{"compound": "Sr₂FeAlO₆", "space_group": "P4/mmm, No. 123", "system": "neutral missing oxygen atom (next to 1 Al and 1 Fe), 40-atom host supercell", "method": "HISS", "remark": "doubtful", "net spin moment of the cell [μB]": 15.63}
{"compound": "ordered In₀.₇₅Ga₀.₂₅Se₀.₅S₀.₅", "space_group": "P3m1, No. 156", "system": "neutral missing indium atom (site 2 of 6), 48-atom host supercell", "method": "LDA", "remark": "doubtful: the moment doesn't fit the electron count, so bands are partly filled on this k-mesh", "net spin moment of the cell [μB]": 0.775, "largest spin moment on one atom [μB]": 0.229}
{"compound": "wurtzite CdS", "space_group": "P63mc", "system": "Ti substituting for Cd, 25% Ti", "method": "WC", "net spin moment of the cell [μB]": 1.959, "largest spin moment on one atom [μB]": 1.715}
{"compound": "ordered Si₀.₅Ge₀.₃₁₂₅Sn₀.₁₈₇₅", "space_group": "P3m1, No. 156", "system": "neutral missing germanium atom (site 5 of 5), 64-atom host supercell", "method": "vdW-DF-C09", "remark": "doubtful: the moment doesn't fit the electron count, so bands are partly filled on this k-mesh", "net spin moment of the cell [μB]": 0.661, "largest spin moment on one atom [μB]": 0.233}
{"compound": "CuI₂O₆", "space_group": "P2₁, No. 4", "system": "fluorine dopant on an oxygen site (site 3 of 6), site fraction 1/24", "method": "r2SCAN", "net spin moment of the cell [μB]": 3, "largest spin moment on one atom [μB]": 0.619}
{"compound": "Sc2CrSbO8", "space_group": "Cmmm", "system": "Ca substituting for Sc, 1 in 8", "method": "HSE06", "remark": "doubtful", "net spin moment of the cell [μB]": 3}
{"compound": "InGaAl₄As₆", "space_group": "Cm, No. 8", "system": "neutral missing arsenic atom (site 2 of 6), 36-atom host supercell", "method": "vdW-DF-C09", "remark": "doubtful: the moment doesn't fit the electron count, so bands are partly filled on this k-mesh", "net spin moment of the cell [μB]": 0.661, "largest spin moment on one atom [μB]": 0.132}
{"compound": "ordered Ga₀.₂₅Al₀.₇₅As", "space_group": "P3m1, No. 156", "system": "neutral aluminum antisite on the arsenic site (site 4 of 4), 32-atom host supercell", "method": "LDA", "remark": "doubtful", "net spin moment of the cell [μB]": 0.000}
{"compound": "WTi₂VO₈", "space_group": "Cmmm, No. 65", "system": "neutral tungsten antisite on the titanium site, 24-atom host supercell", "method": "HISS", "remark": "not the ground state", "net spin moment of the cell [μB]": 6, "largest spin moment on one atom [μB]": 2.159}
{"compound": "HgZn3S3Te", "space_group": "P3m1", "system": "P substituting for S (next to 3 Hg and 1 Zn), 1 in 12", "method": "HSE06", "remark": "doubtful", "net spin moment of the cell [μB]": 0.000, "largest spin moment on one atom [μB]": 0.000}
{"compound": "K₂MgC₂O₆", "space_group": "R3̄m, No. 166", "system": "aluminum dopant on a carbon site, site fraction 1/8", "method": "BLYP", "remark": "doubtful: the moment doesn't fit the electron count, so bands are partly filled on this k-mesh", "net spin moment of the cell [μB]": 0.663, "largest spin moment on one atom [μB]": 0.107}
{"compound": "Sn2Ge9Si", "space_group": "P3m1", "system": "Ga substituting for Ge (site 7 of 9), 1 in 36", "method": "LDA", "remark": "doubtful", "net spin moment of the cell [μB]": 0.003, "largest spin moment on one atom [μB]": 0.000}
{"compound": "Sr₄Ti₄O₁₁", "space_group": "Pmm2, No. 25", "system": "neutral missing oxygen atom (site 5 of 5), 38-atom host supercell", "method": "r2SCAN", "remark": "doubtful", "net spin moment of the cell [μB]": 3.866}
{"compound": "Ga6N3P2As", "space_group": "C222", "system": "Hg substituting for Ga (site 2 of 2), 8.33% Hg", "method": "MVS", "net spin moment of the cell [μB]": 0.926, "largest spin moment on one atom [μB]": 0.123}
{"compound": "Ti₂AgAl₃", "space_group": "R3̄m, No. 166", "system": "silicon dopant on an aluminum site, site fraction 1/12", "method": "HSE06", "remark": "doubtful", "net spin moment of the cell [μB]": 6.475}
{"compound": "2H-WTe₂", "system": "ruthenium dopant on a tungsten site, doped with 25% ruthenium", "method": "TASK", "remark": "doubtful: the moment doesn't fit the electron count, so bands are partly filled on this k-mesh", "net spin moment of the cell [μB]": 1, "largest spin moment on one atom [μB]": 0.789}
{"compound": "SrRu2O6", "space_group": "P-31m", "system": "Ir substituting for Ru, 1 in 6", "method": "r2SCAN", "remark": "doubtful", "net spin moment of the cell [μB]": 1, "largest spin moment on one atom [μB]": 1.571}
{"compound": "InAl₅P₃Sb₃", "space_group": "P3m1, No. 156", "system": "neutral missing phosphorus atom (site 1 of 3), 48-atom host supercell", "method": "r2SCAN", "remark": "doubtful", "net spin moment of the cell [μB]": 0.218, "largest spin moment on one atom [μB]": 0.018}
{"compound": "RbClF", "space_group": "I4/mmm, No. 139", "system": "neutral missing rubidium atom, 30-atom host supercell", "method": "PBEsol", "net spin moment of the cell [μB]": 1, "largest spin moment on one atom [μB]": 0.071}
{"compound": "ordered Sn₀.₂₅Ge₀.₂₅Si₀.₅O₂", "space_group": "P2, No. 3", "system": "bismuth dopant on a tin site, site fraction 1/4", "method": "r2SCAN+rVV10", "net spin moment of the cell [μB]": 1, "largest spin moment on one atom [μB]": 0.139}
{"compound": "Mg₃VO₄", "space_group": "Pm3̄m, No. 221", "system": "neutral missing vanadium atom, 32-atom host supercell", "method": "PBEsol", "remark": "doubtful: the moment doesn't fit the electron count, so bands are partly filled on this k-mesh", "net spin moment of the cell [μB]": 1.282, "largest spin moment on one atom [μB]": 2.320}
{"compound": "delafossite CuInO2", "space_group": "R-3m", "system": "W substituting for In, 1 in 7", "method": "r2SCAN", "net spin moment of the cell [μB]": 2.927, "largest spin moment on one atom [μB]": 2.121}
{"compound": "NaLa₂C₃O₉F", "space_group": "P6̄m2, No. 187", "system": "phosphorus dopant on an oxygen site (3-fold site), site fraction 1/27", "method": "LDA", "net spin moment of the cell [μB]": 1, "largest spin moment on one atom [μB]": 0.848}
{"compound": "Co₂PtNi", "space_group": "P4/mmm, No. 123", "system": "neutral cobalt antisite on the nickel site, 32-atom host supercell", "method": "HSE06", "net spin moment of the cell [μB]": 43.21, "largest spin moment on one atom [μB]": 2.218}
{"compound": "Mg2Si", "space_group": "Fm-3m", "system": "S substituting for Si, 1 in 16", "method": "vdW-DF", "remark": "doubtful", "net spin moment of the cell [μB]": 0.190, "largest spin moment on one atom [μB]": 0.009}
{"compound": "CaPuO₄", "space_group": "R3̄m, No. 166", "system": "neutral calcium antisite on the plutonium site, 24-atom host supercell", "method": "OFR2", "net spin moment of the cell [μB]": 2.995, "largest spin moment on one atom [μB]": 1.173}
{"compound": "brownmillerite-type Sr₂In₂O₅", "system": "potassium dopant on a strontium site, doped with 25% potassium", "method": "r2SCAN+D4", "net spin moment of the cell [μB]": 1, "largest spin moment on one atom [μB]": 0.272}
{"compound": "double perovskite Cs₂NaSbCl₆", "space_group": "Fm3̄m, No. 225", "system": "neutral lithium interstitial, 30-atom host supercell", "method": "PBEsol", "net spin moment of the cell [μB]": 1, "largest spin moment on one atom [μB]": 0.353}
{"compound": "γ-TeO₂", "system": "vanadium dopant on a tellurium site, site fraction 1/8", "method": "r2SCAN+D3(BJ)-ATM", "net spin moment of the cell [μB]": 1, "largest spin moment on one atom [μB]": 0.749}
{"compound": "CdSiP₂ chalcopyrite", "system": "gadolinium dopant on a cadmium site, site fraction 1/8", "method": "HSE06", "remark": "doubtful", "net spin moment of the cell [μB]": 7.75, "largest spin moment on one atom [μB]": 7.189}
{"compound": "ZrGe₂O₆", "space_group": "C2/c, No. 15", "system": "lanthanum dopant on a zirconium site, site fraction 1/4", "method": "r2SCAN+D3(BJ)", "net spin moment of the cell [μB]": 1, "largest spin moment on one atom [μB]": 0.268}
{"compound": "Mg2ScSbO6", "space_group": "R3", "system": "neutral Sc vacancy, 40-atom cell", "method": "TASK", "net spin moment of the cell [μB]": 3, "largest spin moment on one atom [μB]": 0.635}